When the reduction [WO2Cl2(OH)(H2O)]⁻ + H⁺ + e⁻ = [WOCl2(OH)2(H2O)]⁻ in aqueous solution is calculated with r2SCAN-D4/SMD//B3LYP-D4 with no outer waters (remark: the same calculation in ωB97M-V/SMD missed its lab check; the method's mean absolute error on like measurements is 0.26 V), the standard redox potential (vs. SHE) is -0.46 V.
When a silicon atom occupying an aluminum lattice site adjacent to a boron atom occupying an aluminum lattice site (Si_Al–B_Al) in AlN (charge 0, C1 symmetry, local vibrational mode: the highest of 3, mainly a stretch of N-Si) is calculated with DFT (r2SCAN), the change in harmonic wavenumber when the defect's silicon-28 atom is replaced by silicon-30 is -6.6 cm-1 and the change in harmonic vibrational frequency upon ¹⁵N labeling of one ¹⁴N located 1.69 Å from the Si of the defect is -21.5 cm-1.
When polar orthorhombic (Pca21) ZrO2 with uncompensated vacancies on 1.56% of the O sites ((001) film at -2% biaxial strain, Zr32O63 cell, uniform polarization reversal with oxygen crossing the cation planes, through Pbcm) is calculated with HSE06 on r2SCAN+rVV10 geometries (remark: not checked against measurements), the energy barrier for polarization reversal is 137.2 meV per formula unit.
When Cl on P's site in zinc-blende GaP [F-43m] (net spin 0 μB at charge +2 and 1 μB at charge +1) is calculated with DFT (r2SCAN) (remark: one charge is never the lowest (negative U); such values missed their lab check), the lattice relaxation energy in charge state +2, starting from the relaxed structure of charge state +1 is 0.05 eV, the HR factor, q = +2, starting at the q = +1 geometry is 1.7, the effective phonon energy at charge +2, +2/+1 configuration coordinate is 23 meV, the lattice relaxation energy in charge state +1, starting from the relaxed structure of charge state +2 is 0.05 eV, the HR factor, q = +1, starting at the q = +2 geometry is 1.7 and the effective phonon energy at charge +1, +2/+1 configuration coordinate is 23 meV.
We ran hybrid DFT (HSE06) on P on Si's site with added H near the interface of Al2O3 on Si(001) (3.2 Å into the Si from interface 1, the upper (001) face of Si against Al2O3) (remark: one site in one model; shallow levels aren't counted; the passivant doesn't stay bonded at the defect) and found that its ground-state charge state in the p-type limit (E_F at the Si VBM) is 2 e and its stable charge state with the Fermi level at the conduction band minimum of Si is 0.00 e.
We ran rev-vdW-DF2 on SiH3N(CH3)2 adsorbed on Ni-terminated δ-Ni2Si(100) (axes b < a < c) precovered with 2.9 CH2CHCH2 per nm² (1.05 nm² cell) (remark: the layer rearranges into a higher form than its reference, and a lower one may exist; it may split as it lands) and found that its net Bader charge of the adsorbate is -0.05 e, its Δφ on adsorption is -0.19 eV and its highest adsorbate normal-mode frequency (harmonic approximation) is 3011 cm-1.
When silicon on the hafnium site adjacent to a boron atom occupying a silicon lattice site (Si_Hf–B_Si) in hafnon (HfO4Si) (charge -1, atom: Si with 5 O at 1.70 to 1.91 Å, part of the defect) is calculated with PBEsol ΔSCF on r2SCAN geometries (remark: such values missed their lab check; the frozen core may make Si's shifts 10 to 20% too large), the Si 2p core-electron binding energy shift (ΔCEBE) relative to the pristine lattice is 1.40 eV.
When an O atom (neighbours Zn at 1.99 Å (which has 4 O), In at 2.09 Å (6 O), In at 2.11 Å (4 O), In at 2.22 Å (6 O); 3.51 Å from the defect) at an O vacancy (charge 0; the missing O was bonded to 3 In; nearest metals In at 1.7 Å, In at 2.1 Å, In at 3.4 Å, In at 3.6 Å and In at 3.8 Å) in amorphous indium zinc oxide with an atomic In:Zn ratio of 2:1 (smeared by 1 eV, energy axis anchored to the peak position measured for ZnO) is calculated with r2SCAN with half a core hole (remark: not checked against measurements; a learned potential made the glass; it may ionize in a larger cell), the O K-edge absorption intensity at the top of peak 1 of 2 (as a cross section) is 1.01 Mb and the O K-edge XANES peak height (absolute cross section, 2nd of 2 peaks) is 0.99 Mb.
When a surface Ga atom (bonded to 3 O, and to Br of the adsorbate; 0.1 Å below the adsorbate-free surface's top heavy atom; Ga-O 1.81 to 1.87 Å, Ga-adsorbate Br 2.41 Å) beside reacted HBr (split into Br (on Ga) and H (on O)) on clean β-Ga2O3(010) slab (adsorption density 0.73 nm⁻²) is calculated with HSE06 ΔSCF on r2SCAN+rVV10 geometries (remark: its lab check passed, but had no case like this; the surface is metastable, as it has a lower form; its calibration, in a metal, may not carry over; other products may be lower), the binding energy E_b of the gallium 2p3/2 level with respect to the vacuum level of the surface without adsorbates (calibrated to one measured line) is 1124.12 eV.
When an In atom (with a share of the trapped electrons; neighbours O at 2.10, 2.11, 2.23 and 2.25 Å; nearest metal In at 2.88 Å; 2.35 Å from the defect) at an O vacancy with one H 2.5 Å away (charge -1; as H on metal; the missing O was bonded to 3 In; the metals nearest to the vacant site are In at 1.9 Å, In at 2.2 Å, In at 2.4 Å, In at 2.5 Å and Ga at 3.6 Å) in non-crystalline In–Ga–Zn oxide with [In]:[Ga]:[Zn] = 5:1:6 is calculated with LAK ΔSCF on r2SCAN geometries (remark: not checked against measurements; a learned potential made the glass; it may ionize in a larger cell; metals trap two of the electrons, and in HSE06 such forms are almost never as stable as charge +1; includes a lasting rearrangement of the glass; without the cell's charged background, about 0.2 eV higher per unit of positive charge), the In 3d BE shift vs. mean In BE of the defect-free film is -0.17 eV.
We ran rev-vdW-DF2 on SiH2CH3 adsorbed on Ru/Si-terminated CsCl-type RuSi(110) precovered with 16.5 Ru per nm² (lateral cell area: 0.97 nm²) (remark: this method missed its lab check on clean surfaces; the program warned about an electronic state) and found that its ΔE_form with CH4, SiH4 and H2 gases as the energy reference is -2.05 eV and its adsorption energy difference from the bare surface (positive if weaker) is -0.89 eV.
We ran ωB97M-V//ωB97X-D3(BJ) on the gas-phase formation of BH2Br and HBr from BHBr2 and H2 by protonolysis and found that its ratio of the Eckart tunneling-corrected to the uncorrected rate constant for the highest TS at 100 °C is 1.6, its ratio of the Eckart tunneling-corrected to the uncorrected rate constant for the highest TS at 200 °C is 1.3, its ratio of the Eckart tunneling-corrected to the uncorrected rate constant for the highest TS at 300 °C is 1.2 and its ratio of the Eckart tunneling-corrected to the uncorrected rate constant for the highest TS at 400 °C is 1.1.
We ran DFT (PBEsol) on Pca2₁ HfO2 with 12.5% Al on cation sites, compensated by vacancies on 3.12% of O sites (on a (111) polar-phase template at 0% epitaxial strain, in its own energetically favored orientation, one Hf28Al4O62 quasirandom configuration) (remark: not checked against measurements) and found that its pseudocubic short-axis length is 4.968 Å, its intermediate-length cell edge in the pseudocubic setting is 5.019 Å and its longest cell edge in the pseudocubic setting is 5.242 Å.
When a tin atom occupying a vanadium lattice site (Sn_V) in NV [P-6m2] is calculated with DFT (r2SCAN), the Sn Bader charge is 1.74 e, the Sn site moment, m(Sn) is 0 μB, the relaxation volume is 8.2 Å³, the minimum Sn-N distance is 2.17 Å and the minimum Sn-V distance is 2.69 Å.
We ran optB88-vdW//rev-vdW-DF2 on Mo(CH2CHCH2)Cp(CO)2 adsorbed on Mo(110) precovered with 11.4 O per nm² (1.75 nm² cell) (remark: the same calculation in rev-vdW-DF2 missed its lab check on clean surfaces; the layer rearranges into a higher form than its reference, and a lower one may exist; the layer has a lower arrangement that the search missed) and found that its binding energy to the surface (negative if bound) is -1.35 eV.
We ran DFT (PBEsol) on the band of the torsion of OH bonded to Ga (one mode per cell) at the reacting site after the step O-H* + AlMe3 → O-AlMe2* + CH4 on OH-terminated amorphous InGaZnO4 (6.9 OH nm⁻²) (A_cell = 1.2 nm²) (remark: not checked against measurements; one small patch, and a learned potential made the glass; the product may have lower forms) and found that its absolute IR intensity A per cell (E-field perpendicular to the surface) is 9.7 km/mol.
When Al on Y's site next to a vacancy of O in cubic Y2O3 [Ia-3] (charge -1, spin 1/2, on the Y site with 6 O at a mean 2.28 Å, about C1 symmetry, nucleus: Al with 2 O at 1.80 to 1.81 Å, part of the defect, 3.31 Å from the atom with the most spin) is calculated with DD-PBE0 on HSE06 geometries, the ²⁷Al quadrupolar coupling constant is 20.7 MHz and the Voronoi spin population of the atom is 0.108 electrons.
We ran PBEsol on HSE06 geometries on an oxygen atom occupying a phosphorus lattice site adjacent to a nitrogen atom occupying a phosphorus lattice site (O_P–N_P) in InP (charge 0, spin 1/2, about Cs symmetry, nucleus: P with 4 In at 2.55 to 2.63 Å, 2.63 Å from the atom with the most spin, mean of 2 alike) (remark: the isotropic part lacks core polarization; in a test radical the isotropic part was over 25% off the all-electron value) and found that its isotropic ³¹P hyperfine coupling constant is 135 MHz and its ³¹P anisotropic hyperfine coupling constant b (A∥ = a + 2b) is 18.6 MHz.
We ran ωB97M(2) with measured sublimation enthalpies on the reaction WO2Cl2(g) + 3/11 chd(g) → W(s) + 3/11 CO2(g) + 15/11 CO(g) + 2 HCl(g) + 1/11 H2O(g) (chd: 1,3-cyclohexadiene) (remark: the same calculation in ωB97M-V missed its lab check) and found that its reaction enthalpy ΔH at T = 298 K is 2.58 eV.
We ran PBEsol on HSE06 geometries on Al on C's site next to a vacancy of C in C [Fd-3m] (charge -1, spin 1, about D3d symmetry, nucleus: Al with 6 C at 2.02 Å, part of the defect, 2.02 Å from the atom with the most spin) and found that its ²⁷Al quadrupolar coupling constant is 0.56 MHz and its Voronoi spin population of the atom is 0.069 electrons.
When SiCl4* dissociation to SiCl3* + Cl* on the Ti5Si3(0001) surface exposing both Si and Ti is calculated with harmonic transition-state theory on rev-vdW-DF2 (remark: this method missed its lab check on barriers; the program warned about an electronic state; the barrier may be too low, as DFT didn't follow the whole path), the log10(k_1/s⁻¹), forward step, T = 200 °C is 12.2, the log10(k_1/s⁻¹), forward step, T = 300 °C is 12.2, the log10(k_1/s⁻¹), forward step, T = 400 °C is 12.3, the lg(k_rev/s⁻¹) at 300 °C, site-normalised, unit coverages is -8.5 and the log10 of the fraction of gas-phase collisions with the surface that lead to reaction at 300 °C is 0.0.
We ran PBEsol on r2SCAN+rVV10 geometries on substitutional aluminum at the Hf site in the 180° polarization domain wall lying on (010) in Pca2_1 Hf0.5Zr0.5O2 (tetragonal-preserving, in-register wall, planar cation ordering alternating along c, -2% biaxial strain normal to the polar direction, q=-1, defect at (0, 0, 0) in non-polar parent coordinates, wall area per defect 53 Å²) (remark: not checked against measurements; uncorrected for its images' field, which can attract the wall) and found that its magnitude of the energy change of the defect from one domain to the other is 0.006 eV.
We ran DFT (r2SCAN) on an extra Ag atom in amorphous Al3O3N (charge +1, mean over cells) (remark: a learned potential made the glass) and found that its Bader charge on the silver (Ag) atom before migration is 0.51 e, its initial-state total magnetic moment for migration is 0.0 μB, its distance from Ag to its nearest atom at the start of migration is 2.21 Å and its host strain energy at the start of the migration path is 0.56 eV.
We ran r2SCAN on HSE06 geometries on copper at an interstitial site adjacent to a barium atom occupying a hafnium lattice site (Cu_i–Ba_Hf) in monoclinic HfO2 (charge +1, spin 1, about C1 symmetry, nucleus: Ba with 8 O at 2.38 to 3.25 Å, part of the defect, 3.16 Å from the atom with the most spin) (remark: the isotropic part lacks core polarization) and found that its isotropic ¹³⁷Ba hyperfine coupling a is 47.6 MHz and its anisotropic ¹³⁷Ba hyperfine parameter b (A∥ = a + 2b) is 15.7 MHz.
When a free-standing (0001) film of 4 cation layers cut from hexagonal (P-3m1) La2O3 (indexed on a 3.9 × 3.9 × 6.1 Å cell, 2×2 cell, with 1 × (O replaced by 2 Cl) on each face per 53 Å² cell) is calculated with HSE06 on r2SCAN+rVV10 geometries (remark: not checked against measurements; the film left that phase as it relaxed, and what it became depends on the search), the surface excess energy per unit area, averaged over the top and bottom surfaces and referenced to the crystal and free HCl and H2O at 0 K is -0.073 J/m2, the energy relative to the bulk hexagonal (P-3m1) phase and free HCl and H2O at 0 K is -30.3 meV per cation, the E(products) − E(reactants) per O replaced by 2 Cl when the clean slab reacts with HCl and liberates H2O is -2.659 eV and the vacuum-level difference ΔE_vac between the two sides (absolute value) is 0.00 eV.
When one impact of a neutral 25 eV H atom on bare Ru(0001) (incident along the normal, on a line that passes 0.77 Å from Ru at the top and 1.30 Å from Ru 2.0 Å below the top, slab at 0 K, depths below the host's highest atom, negative above it) is calculated with r2SCAN molecular dynamics (remark: one trajectory, not a mean; leaves out the loss to the electrons, which may be larger), the projectile depth after 13.5 fs is -2.25 Å.
When t-PbZr0.5Ti0.5O3(001) (space group P4mm) between Rh-terminated RhAl(001) electrodes in short circuit (17 cation planes thick, ending in (Zr,Ti)O2, ordered alloy, CsCl-type RhAl strained to fit the film, abrupt single-domain model) is calculated with PBEsol with a finer k-mesh on r2SCAN+rVV10 geometries (remark: the same calculation in HSE06 missed its lab check; the electrode is strained by up to 5.2%; carriers spilled into the film in r2SCAN+rVV10, so barriers and fields reflect a pinned band edge, not the interface), the Schottky barrier for electrons Φ_Bn (P away from the contact) is 1.20 eV, the electron Schottky barrier height with polarization pointing toward the interface is -0.15 eV, the depth of the valence-band maximum below the electrode Fermi level (P away from the interface) is 1.21 eV and the hole Schottky barrier height with polarization pointing toward the interface is 2.57 eV.
When a C atom (bonded to 3 C and O) of intact adsorbed tBuOH on bare NiSi(010), in the setting Pnma, whose b is the shortest axis (coverage 0.89 per nm²) is calculated with r2SCAN ΔSCF on r2SCAN+rVV10 geometries (remark: its lab check passed, but had no case like this; the thin slab distorts; the surface is metastable, as it has a lower form), the C 1s binding energy (referenced to the Fermi level, calibrated to one measured line) is 287.41 eV.
We ran DD-r2SCAN on a nitrogen atom occupying an oxygen lattice site (N_O) in MgO (total magnetization (μB): 0 for q = +3, 1 for q = +2) (remark: it has rearranged away from the named sites; a lower electronic state was found; one charge is never the lowest (negative U); the carrier changes its orbital on the way; one vibration describes it poorly; such barriers missed their lab check, and real ones can be far lower) and found that its Marcus barrier for electron capture in charge state +3 is 0.87 eV, its classical barrier for hole capture at charge state +2 (configuration-coordinate diagram) is 0.50 eV and its hole capture barrier from Marcus theory (initial charge state +2) is 0.40 eV.
When an In atom (bonded to 6 O at 2.10 to 2.22 Å) in amorphous indium gallium oxide with an atomic In:Ga ratio of 1:2 (melt-quench model no. 6, without defects) is calculated with DFT (r2SCAN) (remark: such values missed their lab check, which had only other elements; a learned potential made the glass), the ¹¹⁵In nuclear quadrupole coupling constant (C_Q) is 127 MHz and the asymmetry η_Q of the quadrupole coupling tensor is 0.62.
We ran DFT (r2SCAN) on sphalerite-structure AlN:(Li,Si) with 4.17 at.% Li and 8.33 at.% Si relative to all cations (fully relaxed, single Al42Si4Li2N48 SQS) (remark: not checked against measurements) and found that its a lattice parameter is 4.359 Å.
When gaseous TiCl2(hfac) (name: dichloro(hexafluoroacetylacetonato)titanium) is calculated with ωB97M-V//ωB97X-D3(BJ) (remark: not checked against measurements), the ionization energy (adiabatic) is 8.00 eV.